Simulation summary

According to r2SCAN meta-GGA, a (110) slab of Ag2 Ca1 Sr2 (space group #127) (terminated by half a plane of Ca, with Sr beneath) has an isotropic part of the surface stress tensor (positive for tension) of 0.5 N/m.